Task: estimate the DFT (PBEsol) result for diffusion of the interstitial O along the coincidence interface of Al-terminated θ-CuAl2(001) with TiN(001) (periodic interface cell with 1:4 surface cells, 0° between the lattices, TiN strain 0.3% × 0.3%) (remark: the same calculation in r2SCAN missed its lab check; an idealized interface).
Answer: segregation energy relative to the same defect in bulk CuAl2 (negative = favourable) -0.32 eV

Q: What does r2SCAN molecular dynamics give for the recoil ejection of O from the surface of aminated monoclinic HfO2(001), with 3.8 bridging NH2 and 3.8 bridging OH per nm² (kick along the outward normal to the O atom, which has 2 O-Hf bonds to the surface and lies 1.25 Å below the highest atom, 1.06 nm² cell at 0 K, one trajectory after a recoil of 11.03 eV)?
A: The ΔE_pot(t = 55.24 fs) is 9.16 eV and the ΔE_pot(t = 67.24 fs) is 9.27 eV.

Q: What does DD-PBE0 on HSE06 geometries give for the Au-Cr pair (Au_Si–Cr_i) in silicon-I (charge -1, spin 2, about Cs symmetry, nucleus: Cr with 9 Si at 2.48 to 2.80 Å and 1 Au at 2.59 Å, part of the defect and with the most spin) (remark: not checked against measurements; sensitive to the k-mesh; rough, as it's sensitive to the k-mesh; the sign means little, as η is near 1)?
A: The CQ(⁵³Cr) is -7.09 MHz.

Q: What does r2SCAN on HSE06 geometries give for substitutional Nb on the Al site in sapphire (alumina) (charge +1, spin 1/2, about C1 symmetry, nucleus: O with 3 Al at 1.86 to 2.03 Å and 1 Nb at 2.09 Å, 2.09 Å from the atom with the most spin)?
A: The quadrupolar coupling constant χ of oxygen-17 is 2.64 MHz and the net spin within the atom's Voronoi cell is 0.040 electrons.

Q: What does rev-vdW-DF2 give for an ordered monolayer of the phosphonic acid C4H11O3P (R-PO(OH)2 → RPO3H* + ½ H2, R = butyl) on bare Cu(110) surface (surface density 4.46 molecules per nm², 2 in each cell) (remark: this kind of calculation missed its lab check; such changes were mostly too negative; a thicker slab binds a little more weakly)?
A: The change in work function after coating (Δφ) is -0.51 eV.

Task: estimate the r2SCAN on r2SCAN+rVV10 geometries result for an Al atom (in AlCl2; bonded to 2 Cl, and to 2 O of the surface) of the adsorbed product of the step O-H* + AlCl3 → O-AlCl2* + HCl on (OH + H)/Ge(100)-(2×1) (one pair per dimer, all OH on one side of the row) (adsorbed at a surface density of 0.78 × 10¹⁴ per cm²) (remark: the product may have lower forms).
Answer: Bader effective charge of aluminum in the ground state 2.44 e, final-state partial charge on Al from Bader analysis, including the charge of the core hole 2.76 e and Bader electrons gained by the adsorbate upon core-hole creation (overestimates the charge transfer) 0.30

Q: What does r2SCAN+rVV10//rev-vdW-DF2 give for SiH4 on the Si-terminated (10-12) surface of NbSi2 precovered with 5.2 I/nm² (in-plane cell area 1.53 nm²) (remark: the same calculation in rev-vdW-DF2 missed its lab check on clean surfaces; the layer rearranges into a higher form than its reference, and a lower one may exist; an adsorbed state may be short-lived)?
A: The weakening of adsorption relative to the clean surface (positive if weaker) is 0.54 eV.

Task: estimate the r2SCAN+rVV10 result for the reaction AsH3(g) → AsH2* + H* (dissociative adsorption; AsH2 goes to the B atom and H to the Ge atom) at the two atoms of one dimer (bare Ge and bare B) on clean germanium (001) surface with a 2×1 reconstruction (A = 2.56 nm² per surface cell).
Answer: length of the newly formed As-B bond in the product 2.09 Å and length of the newly formed H-Ge bond in the product 1.54 Å

Q: What does LAK on r2SCAN geometries give for an O atom (bonded to 1 Ga and 3 Zn; 3.64 Å from the defect) at interstitial H (charge -1; as a hydroxyl; nearest metals Zn at 2.4 Å, Zn at 2.5 Å, Ga at 2.6 Å, Zn at 2.7 Å and Ga at 3.2 Å) in amorphous Ga-Zn-O with Ga:Zn = 1:2 (remark: such values missed their lab check; a learned potential made the glass; the structure isn't a minimum in HSE06; metals trap two of the electrons, and in HSE06 such forms are almost never as stable as charge +1; includes a lasting rearrangement of the glass)?
A: The NQCC C_Q for ¹⁷O is 2.84 MHz.

Task: estimate the PBEsol on HSE06 geometries result for Mg on C's site next to O on C's site in C [Fd-3m] (charge 0, spin 1, about Cs symmetry, nucleus: C with 3 C at 1.48 to 1.51 Å and 1 Mg at 1.83 Å, 3.23 Å from the atom with the most spin, mean of 2 alike) (remark: the ground state is unsure).
Answer: ¹³C isotropic hyperfine parameter a_iso 7.05 MHz, anisotropic ¹³C HFC A_aniso (A∥ = A_iso + 2A_aniso) 7.57 MHz and net spin within the atom's Voronoi cell 0.123 electrons

Task: estimate the r2SCAN molecular dynamics result for the recoil ejection of H from the surface of (2×1)-reconstructed Si0.5Ge0.5(100) surface with one H bonded to each dimer atom and 4.9 HF per nm² added afterward (H atom 0.91 Å below the topmost atom, with 1 H-Ge bond to the surface, 3.967 eV recoil along the outward surface normal, 1.22 nm² cell, 0 K, single trajectory).
Answer: spin moment inside the atomic spheres of the hydrogen at 2 fs 0.00 Bohr magnetons, spin moment inside the atomic spheres of the hydrogen at 4.31 fs 0.00 Bohr magnetons, spin moment inside the atomic spheres of the hydrogen at 7.27 fs 0.26 Bohr magnetons, spin moment inside the atomic spheres of the hydrogen at 11.77 fs 0.34 Bohr magnetons and spin moment inside the atomic spheres of the hydrogen at 17.25 fs 0.37 Bohr magnetons

Task: estimate the r2SCAN on HSE06 geometries result for the C-Li pair (C_N–Li_Al) in 2H-aluminum nitride (charge 0, spin 1/2, about Cs symmetry, nucleus: Li with 3 N at 1.89 to 2.00 Å, part of the defect, 3.36 Å from the atom with the most spin) (remark: this charge is never the stable one).
Answer: contact hyperfine coupling to the lithium-7 nucleus 0.19 MHz, ⁷Li dipolar hyperfine coupling T (A∥ = a_iso + 2T) 0.55 MHz, nuclear quadrupole coupling constant of lithium-7 -0.50 MHz and net spin within the atom's Voronoi cell 0.000 electrons

Q: What does r2SCAN molecular dynamics give for one impact of a neutral 75 eV Ar atom on bare Ru(0001) (incident along the normal, aimed at a point 0.1 Å from the middle of the widest gap between the top atoms, on a line that passes 1.46 Å from Ru at the top and 1.58 Å from Ru at the top, slab at 0 K, at the moment of the greatest force on the projectile) (remark: one trajectory, not a mean)?
A: The force on the bombarding species is 135.5 eV/Å, the separation between the projectile and its nearest Ru neighbour is 1.29 Å, the projectile depth below the topmost host atom (negative if above) is 0.91 Å and the E_kin of the projectile is 2.81 eV.

Task: estimate the HSE06 at r2SCAN's lattice result for the B-Mg pair (B_Si–Mg_Si) in 4H-silicon carbide (4H polytype, charge -2, C1 symmetry, local vibrational mode: the 2nd highest of 3, in a phonon gap) (remark: its lab check passed, but had no case like this).
Answer: ω_harm 690 cm⁻¹

Q: What does HSE06 on r2SCAN geometries give for a Ga atom (with a share of the trapped electrons; neighbours O at 1.88, 1.93 and 1.96 Å; nearest metal Zn at 2.65 Å; 1.74 Å from the defect) at an O vacancy holding one H (charge -1; as H on metal; the missing O was bonded to 1 In, 1 Ga and 1 Zn; nearest metals Zn at 1.7 Å, Ga at 1.7 Å, In at 2.3 Å, In at 2.8 Å and Zn at 3.2 Å) in amorphous multicomponent oxide with In, Ga and Zn cations in a mole ratio of 2:1:3 (remark: such values missed their lab check; a learned potential made the glass; it may ionize in a larger cell; metals trap two of the electrons, and in HSE06 such forms are almost never as stable as charge +1)?
A: The NQCC C_Q for Ga-71 is -21.9 MHz and the asymmetry parameter of the nuclear quadrupole interaction is 0.59.

Task: estimate the r2SCAN-D4/SMD//B3LYP-D4 result for the Si-Si bond rupture of Si(OH)2-Si under attack by OH⁻ (with N(CH3)4⁺) in aqueous solution, on an edge of a ten-atom cage of silicon with H caps, as on a (100) face (cluster model) (microsolvated by 3 additional H2O, c(preassociated etchant) = 1 mol/L, associative path) (remark: this method missed its lab check; in ωB97M-V/SMD it lies below a neighboring minimum, so is no barrier from that side).
Answer: free energy of the Si–Si cleavage transition state TS2 at 25 °C relative to the reactants at infinite separation -6.2 kJ/mol

Task: estimate the r2SCAN on HSE06 geometries result for La on Zr's site in HfZrO4 [Pc] (polar orthorhombic phase, Hf and Zr in alternate (001) planes, charge +1, spin 1, about C1 symmetry, nucleus: Zr with 7 O at 2.02 to 2.28 Å, 7.23 Å from the atom with the most spin) (remark: a lower, rearranged state exists; the defect's images may have set the spin's place; the isotropic part lacks core polarization; in a test radical the isotropic part was over 25% off the all-electron value).
Answer: ⁹¹Zr anisotropic hyperfine coupling constant b (A∥ = a + 2b) -0.42 MHz

Q: What does HSE06 on r2SCAN geometries give for an O atom (bonded to 1 In and 2 Ga; 2.63 Å from the defect) at an O vacancy (charge 0; the missing O was bonded to 1 In and 3 Ga; nearest metals Ga at 1.5 Å, Ga at 2.0 Å, Ga at 2.4 Å, In at 2.5 Å and Ga at 3.2 Å) in amorphous multicomponent oxide with In, Ga and Zn cations in a mole ratio of 1:4:1 (remark: such values missed their lab check; a learned potential made the glass)?
A: The NQCC C_Q for ¹⁷O is 5.60 MHz.

Task: estimate the DFT (r2SCAN) result for an O atom (bonded to 1 In and 2 Ga; to 2 Ga and 1 Zn without the defect; 2.04 Å from the defect) at an O vacancy (charge +2; the missing O was bonded to 2 Ga and 2 Zn; nearest metals Ga at 2.1 Å, Zn at 2.2 Å, Zn at 2.3 Å, Ga at 2.4 Å and In at 3.4 Å) in a-InGaZnO4 cooled at a rate of 3 × 10¹² K/s (remark: not checked against measurements; a learned potential made the glass; without the cell's charged background, about 0.2 eV higher per unit of positive charge; with the core hole its sign may differ).
Answer: initial-state oxygen 1s core-electron binding energy minus its mean value in the film without defects 0.01 eV and change in the atom's initial-state O 1s binding energy on introducing the defect 0.32 eV

Q: What does RPBE give for one adsorbed bismuth atom at a step with a triangular microfacet (B type) on the (111) surface of aluminum?
A: The E(step foot) − E(terrace) is -0.301 eV.

Q: What does DFT (r2SCAN) give for W-site Mg at the symmetric tilt grain boundary with (114) boundary plane and [1-10] tilt axis in C11b WSi2 (substituted for the most compressed W atom, one solute atom per 0.82 nm² of grain boundary) (remark: not checked against measurements)?
A: The ΔE_seg from a substitutional site in bulk WSi2 (negative = attractive) is -0.28 eV.

Task: estimate the DFT (r2SCAN) result for layered hexagonal (held flat) ZnO with Ca on 8.33% of the cation sites (clamped to the wurtzite phase's (0001) plane at +1% biaxial strain, one quasi-random Zn44Ca4O48 cell) (remark: not checked against measurements).
Answer: a-axis length 3.314 Å and unit-cell edge c 4.815 Å

Q: What does rev-vdW-DF2 give for an ordered monolayer of the sulfonic acid C4H10O3S (R-SO3H → RSO3* + ½ H2, R = butyl) on bare Ag(111) surface (surface density 3.47 molecules per nm², 1 in each cell) (remark: this kind of calculation missed its lab check)?
A: The monolayer thickness d between the uppermost atoms of the uncoated substrate and of the molecules, neglecting H is 5.0 Å.

Q: What does RPBE//r2SCAN+rVV10 give for the reaction Zr(acnac)* + F* + Hacnac(g) → Zr(acnac)2* + HF(g) (acnac = 4-iminopent-2-en-2-olate) at a top Zr atom (originally bonded to 6 F) on β-ZrF4(100) (1.54 nm² cell) (remark: not checked against measurements; a state may be metastable; crowded by its periodic images)?
A: The ligand-uptake reaction energy is 1.74 eV.

Task: estimate the HISS result for Ge on Ga's site near the interface of Al2O3 on GaN(0001) (3.5 Å into the GaN from interface 1, the Ga face, (0001), of GaN against Al2O3) (remark: one site in one model; shallow levels aren't counted).
Answer: stable charge state across the GaN band gap 1 e

Q: What does LAK on r2SCAN geometries give for an In atom (bonded to 6 O at 2.14 to 2.32 Å) in amorphous In-Zn-O with In:Zn = 2:1 (no defects, quench #6) (remark: such values missed their lab check, which had only other elements; a learned potential made the glass)?
A: The ¹¹⁵In NMR quadrupolar coupling parameter C_Q is 175 MHz.

Q: What does r2SCAN on HSE06 geometries give for the Nb-F pair (Nb_Zr–F_i) in monoclinic zirconia [No. 14] (charge +1, spin 1/2, about C1 symmetry, nucleus: F with 2 O at 2.11 to 2.36 Å and 3 Zr at 2.25 to 2.44 Å, part of the defect, 2.11 Å from the atom with the most spin) (remark: a lower, rearranged state exists; in a test radical the isotropic part was over 25% off the all-electron value)?
A: The isotropic ¹⁹F hyperfine coupling constant is 322 MHz and the axial component b of the fluorine-19 hyperfine interaction (A∥ = a_iso + 2b) is 183 MHz.

Task: estimate the HSE06 on r2SCAN geometries result for an O atom (bonded to 3 In and 1 Ga; 2.56 Å from the defect) at an O vacancy with one H 2.3 Å away (charge -1; as H on metal; the missing O was bonded to 2 In and 2 Ga; the metals nearest to the vacant site are In at 1.8 Å, Ga at 2.2 Å, In at 2.4 Å, Ga at 2.4 Å and In at 2.8 Å) in amorphous multicomponent oxide with In, Ga and Zn cations in a mole ratio of 3:2:1 (remark: such values missed their lab check; a learned potential made the glass; metals trap two of the electrons, and in HSE06 such forms are almost never as stable as charge +1).
Answer: NQCC C_Q for ¹⁷O 1.92 MHz

Task: estimate the RPBE//rev-vdW-DF2 result for the reaction Al(Me-amd)Cl2* → Al(Me-amd)Cl* + Cl* on Al/Cu-terminated η2-CuAl(001) (axes b < c < a) (Me-amd: N,N'-dimethylacetamidinate) (remark: this method puts whole depositions too far uphill).
Answer: reaction energy relative to isolated adsorbed species, without coadsorbate interactions -0.33 eV

Q: What does DFT (r2SCAN) give for (Al, Ta):ZrO2, antipolar orthorhombic Pbca, Al/(all cations) = 6.25%, Ta/(all cations) = 6.25% (on a (001) polar-phase template at -2% epitaxial strain, in its own energetically favored orientation, one Zr28Al2Ta2O64 quasirandom configuration) (remark: not checked against measurements)?
A: The computed bandgap (counting any defect levels) is 3.96 eV.

Task: estimate the r2SCAN ΔSCF on r2SCAN+rVV10 geometries result for a Cl atom (bonded to Hf, and to 2 La of the surface) of intact adsorbed HfCl4 on adsorbate-free hexagonal La2O3(0001) (adsorbed at a surface density of 0.83 × 10¹⁴ per cm²) (remark: not checked against measurements; a little less sure, as it converged slowly).
Answer: EB(Cl 2p3/2) − EB(Cl 2p3/2, Cl bonded to Hf in HfCl4 gas) -2.75 eV and final-state relaxation contribution to the Cl 2p3/2 chemical shift from chlorine bonded to hafnium in the free HfCl4 molecule -1.22 eV

Q: What does ωB97X-D3(BJ) give for the MoO(OH)Cl3 + H2O → MoO(OH)2Cl2 + HCl protolysis transition state in the gas phase (singlet reaction channel)?
A: The Mo-Cl distance (breaking bond) is 3.02 Å, the Mo–Cl Mayer BO (bond being broken) is 0.34, the H-O distance (breaking bond) is 1.32 Å, the H–O Mayer BO (bond being broken) is 0.32, the Mo-O distance (forming bond) is 2.04 Å and the Mo–O Mayer bond order (forming bond) is 0.68.